Within rVV10, BaPd2P4 in I4/mmm is found to have a density of states within about 0.2 eV of the Fermi energy of 0.295 states/eV per atom. the MgCdSTe(11-20) surface in No. 160 (6.5 Å slab) was studied in AM05 (remark: doubtful: it includes the strain energy of another functional's geometry), where its E_surf equals 0.35 J/m^2. Hg_Al in RuAl2 in No. 139 (1 out of 18) was studied in r²SCAN+rVV10 (remark: doubtful: it includes the strain energy of another functional's geometry), where its ΔE_sub equals 2.46 eV. the Ti3AsSe3(11-20) surface in No. 176 (9.8 Å slab) was studied in r²SCAN, where its average nearest-neighbour interatomic distance equals 2.485 Å, its separation of the film's two opposite outermost atomic planes equals 8.934 Å and its minimum interatomic distance equals 2.405 Å.